Calculated properties

crystal & method & interfacial energy γ [J m⁻²] \\
\hline
O-terminated diamond(111) covered by Mo₃Si & r2SCAN & -3.69 \\
InAlP₂(001) covered by WB₂ & r2SCAN & 1.76 \\
diamond(001) covered by TaNi₂Ga & r2SCAN & 4.37 \\
TaPt2 on GaN(10-10) & r2SCAN & 1.73 \\
AlGaAs₂(001) covered by K & r2SCAN & -0.31 \\
HfB2 on Ga2AsSb(001) & r2SCAN & 1.97 \\
4H-SiC(0001̄) covered by VRh₃ & r2SCAN & 0.60 \\
GaAs(110) covered by TaSn₂ & r2SCAN & 0.81 \\
BaGe on 6H-SiC(000-1) & r2SCAN & 1.85 \\
InAs(001) covered by Mo₅Si₃ & r2SCAN & 1.44 \\
SiGe(110) covered by LaZn₅ & r2SCAN & 0.49 \\
TaS2 on diamond(111) & r2SCAN & 3.62 \\
Si(001) covered by La₅Si₃, with interfacial N & r2SCAN & -0.40 \\
ZrC on 4H-SiC(0001) & r2SCAN & 1.89 \\
ZnO(0001̄) covered by HfNi₂Si₂ & r2SCAN & -2.63 \\
AlGaN₂(0001) covered by Al & r2SCAN & -2.01 \\
AlGaAs₂(110) covered by LaZn₄ & r2SCAN & -0.23 \\
diamond(111) covered by Y₃Si₅ & r2SCAN & 2.78 \\
6H-SiC(0001̄) covered by YNi₃ & r2SCAN & 1.04 \\
Mo on H-terminated diamond(110) & r2SCAN & 2.07 \\
InP(001) covered by Ti & r2SCAN & -1.72 \\
β-Ga₂O₃(100) covered by Zr₃In & r2SCAN & -5.09 \\
ZrPt3 on AlAs(110) & r2SCAN & 0.70 \\
Si(001) covered by ZrZn₂ & r2SCAN & 0.17 \\
GaN(101̄0) covered by ZrN & r2SCAN & 0.56 \\
NiAl on 6H-SiC(0001) & r2SCAN & 2.11 \\
N-terminated diamond(001) covered by W & r2SCAN & 3.53 \\
6H-SiC(0001̄) covered by Os & r2SCAN & 2.01 \\
V2B3 on ZnSe(110) & r2SCAN & 2.11 \\
AlGaAs₂(001) covered by YC₂ & r2SCAN & 0.39 \\
Ga₂AsSb(001) covered by NiSi & r2SCAN & 1.11 \\
Si(111) covered by SrSi, with interfacial Ga & r2SCAN & 0.39 \\